YMoB4 in Pbam, temperature: 300 by HSE => BTE-calculated κ_latt in the direction of easiest heat flow at 300 K (DFT-HSE06) 54.51 W/(m·K), average lattice thermal conductivity without isotope scattering at 300 K from the Boltzmann transport equation using HSE06 53.55 W/(m·K), 4ph share of the total scattering rate of heat-carrying phonons at 300 K (HSE06 phonon BTE) 1.5 %, phonon MFP at 50% of cumulative κL at 300 K from the HSE06 Boltzmann transport equation 227.3 nm, phonon thermal conductivity along a at 300 K from the BTE with HSE06 force constants 48.83 W/(m·K), lattice thermal conductivity κb at 300 K from HSE06 BTE calculations 44.71 W/(m·K)
LuMn2O5 in Pbam by Boltzmann equation in r²SCAN (remark: without scattering by spins) => r2SCAN Boltzmann-transport lattice thermal conductivity anisotropy (highest/lowest direction) at 300 K 1.67, r2SCAN BTE phonon thermal conductivity κph in the direction of poorest heat conduction at 300 K 5.80 W/(m·K), average lattice thermal conductivity at 300 K (r2SCAN) 7.78 W/(m·K)
Ag2BeGeTe4 in I-4 by HSE06+D3 => average volume per atom 27.1 Å³/atom
Sr3Ga2P4 in Pnnm by r²SCAN+rVV10 => theoretical minimum direct band gap 0.78 eV